Calculated properties

We ran B2GP-PLYP-D3(BJ)//ωB97X-D3(BJ) on the gas-phase dissociative ionization e⁻ + SnMe(CF3) → Sn(CF3) + CH3⁺ + 2 e⁻ (remark: not checked against measurements) and found that its thermochemical onset at 0 K is 12.15 eV.
When the gas-phase dissociative ionization e⁻ + ZrCl4(NMe3) → ZrCl4 + NMe3⁺ + 2 e⁻ is calculated with r2SCAN-D4//ωB97X-D3(BJ) (remark: not checked against measurements), the thermochemical onset at 0 K is 8.41 eV.